Within transition-state theory on HSE06-D3(BJ)//r2SCAN+rVV10 (no better than guessing on published processes), the initial uptake of Ge2H6 with no inhibitor on bare buckled-dimer Si(100)-p(2×2) vs a-SiO2 (4.1 OH/nm²) (precursor gas at 10 Pa) (remark: r2SCAN+rVV10 missed its lab check on sticking probabilities; first steps on ideal surfaces, not a film's selectivity; one patch of a glass that a learned potential made; the slab has a lower form; this approach missed its lab check on selectivity) is found to have a rate of uptake on bare silicon normalised to that on SiO2 (log10 of the ratio, 400 °C) of 13.3, a rate of uptake on bare silicon normalised to that on SiO2 (log10 of the ratio, 500 °C) of 12.0 and a rate of uptake on bare silicon normalised to that on SiO2 (log10 of the ratio, 600 °C) of 10.2.